Computed values

Task: estimate the r2SCAN result for molecular O<sub>2</sub> trapped interstitially in an amorphous In/Ga/Zn oxide, In:Ga:Zn = 3:1:2 (for E<sub>F</sub> at the CB minimum and a reservoir of O<sub>2</sub> gas, at the edge of a void where it settles at charge 0 as triplet O<sub>2</sub> with a 2.45 Å O–Zn bond, the remaining O having zero metal coordination) (remark: a learned potential made the glass; not checked against measurements, and a related check on crystals missed; without dispersion; one site in one model; includes a lasting rearrangement of the glass).
Answer: formation energy (charge -1) 0.71 eV